Simulation summary

zinc-blende GaP (F-43m), (110) surface, 15.4 Å film by DFT (PBEsol) → surface energy σ 0.88 J/m² [observed: surface energy = 1.5 J/m² (single crystal, (110) face, indentation bend fracture)]
Ru2Si (001) (#62), 11.1 Å film by optB86b-vdW (remark: doubtful: it includes the strain energy of another functional's geometry) → surface energy σ 2.72 J/m²
Ta2VN3 (10-11) (#189), 7.2 Å film by DFT (LDA) (remark: doubtful: it includes the strain energy of another functional's geometry) → surface energy σ 2.88 J/m²
GaAl2PAs2 (010) (#44), 12.0 Å film by AM05 (remark: doubtful: it includes the strain energy of another functional's geometry) → surface energy σ 0.81 J/m²